Simulation summary

The (010) surface of Ti6MoCo5 (Cmmm) (18.8 Å film) was studied in SG4, where its work function Φ equals 4.19 eV.

The (001) surface of MgYGe (I4/mmm) (7.6 Å film) was studied in AM05, where its work function Φ equals 2.36 eV.

the (1 1 0) Mg2TiAu3 surface (P4/mmm, No. 123) (thickness t = 8.9 Å) was studied in DFT (r2SCAN), where its work function Φ equals 4.04 eV.

Within DFT-PBEsol, a (001) film of In6GaBi2 (about 8 Å thick (on the ordered crystal's own axes), with Sn for the outermost In) is found to have a work function Φ of 3.91 eV.